Computed values

| Compound | Case | Theory | Remark | ΔΔE_TS (covered − clean, each vs. gas phase) [eV] |
|---|---|---|---|---|
| SiH3CH3(ads) → SiH2CH3(ads) + H(ads) on WSi2(112) (tetragonal, Si termination, Cl precoverage 8.0 nm⁻²) | periodic surface cell of 1.24 square nanometres | r2SCAN+rVV10//rev-vdW-DF2 | the same calculation in rev-vdW-DF2 missed its lab check on clean surfaces' barriers; the layer has a lower arrangement that the search missed; the surface itself rearranges; counts from the reactant's rearranged layer; the top may be too high, as its layer is in a higher form than the reactant's; may include a further rebuilding of the surface; it binds differently on the clean surface | 1.52 |